DFT results

When an O atom (bonded to 2 In, 1 Ga and 1 Zn; 3.64 Å from the defect) at interstitial H (charge -1; as a hydroxyl; nearest metals Zn at 2.4 Å, In at 2.6 Å, In at 2.6 Å, In at 2.9 Å and Zn at 3.2 Å) in low-density amorphous structure of InGaZnO4 at 4.75 grams per cubic centimetre is calculated with LAK on r2SCAN geometries (remark: such values missed their lab check; a learned potential made the glass; it may ionize in a larger cell; metals trap two of the electrons, and in HSE06 such forms are almost never as stable as charge +1), the quadrupole coupling C_Q of ¹⁷O is 2.81 MHz.